an isolated pair of neutral Ne and Y atoms, lowest electronic state found, relative to the separate atoms
functional: scalar-relativistic LDA
remark: not checked against measurements
interaction energy (0.5 Å apart): 812.0 eV
interaction energy (0.6 Å apart): 467.4 eV
interaction energy (0.7 Å apart): 270.0 eV
interaction energy (0.8 Å apart): 161.1 eV
interaction energy (0.9 Å apart): 101.0 eV
interaction energy (1 Å apart): 66.01 eV